Calculated properties

When MgO (magnesium oxide) (Fm-3m) (pure shear stress on the (111) plane in the [11-2] direction) is calculated with r2SCAN (remark: past the first instability in r2SCAN), the length of the most stretched Mg–O bond at 21% shear strain is 2.256 Å, the length of the most stretched Mg–O bond at 24.5% shear strain is 2.290 Å, the length of the most stretched Mg–O bond at 28% shear strain is 2.326 Å, the length of the most stretched Mg–O bond at 31.5% shear strain is 2.363 Å, the length of the most stretched Mg–O bond at 35% shear strain is 2.402 Å and the length of the most stretched Mg–O bond at 38.5% shear strain is 2.443 Å.